Simulation summary

DFT (PBEsol) gives Hf₂Cu₄Se₅S (Pm) a ΔH_f of -0.74 eV atom⁻¹.
OFR2 predicts that IrMgP (Pnma) (remark: doubtful: it includes the strain energy of another functional's geometry) has a ΔH_f of -0.62 eV atom⁻¹.
r2SCAN meta-GGA predicts that ZnCd₃Te₄ (Pmc2₁) has a ΔH_f of -0.55 eV atom⁻¹.
PET-OMat-S (machine-learned potential) gives L21 InAg₂Er a ΔH_f of -0.36 eV atom⁻¹.
r2SCAN+rVV10 predicts that PdTi₅ (P4/mmm) has a ΔH_f of -0.18 eV atom⁻¹.
SevenNet-l3i5 (machine-learned potential) predicts that Pb₅STe₄ (Immm) has a ΔH_f of -0.42 eV atom⁻¹.
SevenNet-l3i5 (machine-learned potential) gives AlGa₄P₄Sb (Cm) a ΔH_f of -0.37 eV atom⁻¹.
DFT (PBEsol) gives V₄NiCoSe₈ (P-1) a ΔH_f of -0.65 eV atom⁻¹.
AM05 predicts that Mn2In3 (P4/m) (remark: not the ground state; doubtful: it includes the strain energy of another functional's geometry) has a ΔH_f of 0.37 eV atom⁻¹.
r2SCAN meta-GGA gives LaPd2GeSb (P4/nmm) a ΔH_f of -0.96 eV atom⁻¹.
HSE06 hybrid DFT predicts that Ti3RhCo4Ir4 (P2/m) (remark: doubtful: the cell isn't fully relaxed) has a ΔH_f of -0.66 eV atom⁻¹.
rev-vdW-DF2 predicts that Pt2AgZn2 (P4/mbm) (remark: doubtful: it includes the strain energy of another functional's geometry) has a ΔH_f of -0.34 eV atom⁻¹.
HSE06 hybrid DFT predicts that PtCaP (Pmc2₁) (remark: doubtful: it includes the strain energy of another functional's geometry) has a ΔH_f of -1.29 eV atom⁻¹.
r2SCAN meta-GGA predicts that CuAu₄Pd₃ (C2/m) has a ΔH_f of -0.11 eV atom⁻¹.
PET-OMat-S+D3(BJ) (machine-learned potential) gives a sheet of WMoS2Se2 (Pmc21) (1 layer) a ΔH_f of -0.71 eV atom⁻¹.
DFT-LDA predicts that Np₃YH₈ (Pm-3m) has a ΔH_f of -0.21 eV atom⁻¹.